DFT results

Formula	Space group	Case	Method	Remark	Result
MoTa2O6	C2/m, No. 12	(100) facet, outermost layer Mo, subsurface O, from the bulk band edges	r²SCAN	-	electron affinity 3.6 eV
B1 MgO	-	Sc_Mg defect	HSE	-	net spin moment (charge +1) 0 μB; net spin moment (charge 0) 1 μB
TiSeS	P6_3mc, No. 186	-	r²SCAN+rVV10	-	layer step in vacuum level 0.02 eV; layer thickness between outermost nuclei 2.92 Å; layer strain when freed 0.0 %; layer spacing in the crystal 6.07 Å; shortest contact between layers 3.73 Å
olivine-type Mg2SiSe4	-	Vac_Mg defect, 4c site (0.23, 0.25, 0.49), most favorable growth conditions for this defect	r²SCAN with HSE06 band edges	further charges may be stable	formation energy with Fermi level at valence band top (charge +2) 1.44 eV; formation energy with Fermi level at valence band top (charge 0) 1.97 eV; formation energy with Fermi level at valence band top (charge -1) 2.43 eV; formation energy with Fermi level at valence band top (charge -2) 3.52 eV
ZrHfO4	Pc, No. 7	nearest-neighbor W_Hf–F_O pair, modeled as an ordered alloy	r²SCAN	some electrons of F_O–W_Hf(-2) may be the host's own; some electrons of F_O–W_Hf(-5) may be the host's own; F_O–W_Hf(-5) may not be converged	transition level above valence band (-2/-5) 4.40 eV
Cu2ScYAs4	P4mm, No. 99	(001) facet, outermost layer half a layer of As, subsurface Sc	r²SCAN	-	work function 5.1 eV
NiScSi	Pnma, No. 62	(101) facet, outermost layer Sc2Si, subsurface Ni	r²SCAN	-	outer atoms move out from slab middle (Sc) -0.06 Å; outer atoms move out from slab middle (Si) -0.14 Å
Ba2GdNbO6	I4/m	(110) surface, ending in O over 2 Ba, from the bulk band edges	HSE	-	electron affinity 0.3 eV
Nb2NiS6	C2/m	-	r²SCAN+rVV10	-	layer thickness between outermost nuclei 3.54 Å; layer spacing in the crystal 5.88 Å; shortest contact between layers 3.36 Å
Cu2B2SeS3	C2, No. 5	Vac_B defect	r²SCAN with HSE06 band edges	-	unpaired electrons (charge +1) 0.00; unpaired electrons (charge 0) 1; unpaired electrons (charge -1) 0.00; unpaired electrons (charge -2) 1; unpaired electrons (charge -3) 0.00
ZnCo4Zr	F-43m, No. 216	(110) facet, outermost layer 2 Co, subsurface ZrCo2Zn and, on the other side, outermost layer ZrCo2Zn, subsurface 2 Co	r²SCAN	-	mean surface energy 2.24 J/m²; mean tensile surface stress averaged over directions 2.0 N/m
monoclinic HfO2	-	nearest-neighbor H_i–N_O pair	HSE	the host may rearrange around N_O–H_i(+5); N_O–H_i(+5) may not be converged	net spin moment (charge +5) 1 μB
MoLa6O12	R-3, No. 148	(0001) facet, outermost layer 3 O, subsurface 3 O and 3 La	r²SCAN	-	filled surface states above valence top 0.22 eV; tensile surface stress averaged over directions 1.1 N/m
hexagonal La2O3	P-3m1	Ge on La's site next to Y on La's site	r²SCAN	the host may rearrange around Ge_La–Y_La(-3)	metastable transition level above valence band (-2/-3) 3.43 eV
Ge7Si9	Pm, No. 6	As_Ge defect, Wyckoff position 1b at (0.38, 0.5, 1.0), most favourable chemical potential limit for the defect	r²SCAN with HSE06 band edges	further charges may be stable	formation energy with Fermi level in mid gap 0.53 eV
AlCuBr4	P-42c, No. 112	Se_Br defect	r²SCAN+rVV10 with HSE06 band edges	further charges may be stable	emission width at 300 K (electron capture at charge 0) 0.30 eV
wolframite NbInO4	-	Vac_O (q = 0) defect, 4g site at (0.29, 0.4, 0.06), under O-rich conditions	r²SCAN	-	defect formation energy 4.7 eV
ScY3O6	Cmc2_1, No. 36	Y_i defect	DD-RSH-CAM	further charges may be stable	transition level above valence band (+3/+2) 5.00 eV; transition level below conduction band (+3/+2) 1.77 eV; transition level above valence band (+2/+1) 5.86 eV; transition level below conduction band (+2/+1) 0.92 eV
WTa3	P4/mmm, No. 123	(110) facet, outermost layer half a layer of TaW, subsurface 2 Ta	r²SCAN	-	work function 4.0 eV
AgBaSeF	P4/nmm, No. 129	F_i defect	r²SCAN with HSE06 band edges	-	unpaired electrons (charge 0) 1; unpaired electrons (charge -1) 0.00
B1 RbF	-	(110) facet, outermost layer half a layer of RbF, subsurface RbF, from the bulk band edges	HSE	-	electron affinity -0.4 eV
ZnTe	F-43m, No. 216	nearest-neighbor P_Te–P_Te pair	HSE	a level of P_Te–P_Te(-1) may be missing; a lower state of P_Te–P_Te(-1) may be missing	metastable transition level above valence band (0/-1) 0.32 eV; metastable transition level below conduction band (0/-1) 1.92 eV; metastable transition level above valence band (-1/-2) 0.15 eV; metastable transition level below conduction band (-1/-2) 2.09 eV
MgCsH3	R-3m, No. 166	Cu_Mg defect, Wyckoff position 6c at (0, 0, 0.38)	r²SCAN with HSE06 band edges	further charges may be stable	transition level above valence band (+3/+2) 0.64 eV; transition level below conduction band (+3/+2) 3.03 eV; transition level above valence band (+2/+1) 0.70 eV; transition level below conduction band (+2/+1) 2.98 eV; transition level above valence band (+1/0) 2.33 eV; transition level below conduction band (+1/0) 1.35 eV
GaPt2Ca2	C2/c, No. 15	(001) facet, outermost layer Ga, subsurface Ca	r²SCAN	-	work function 3.5 eV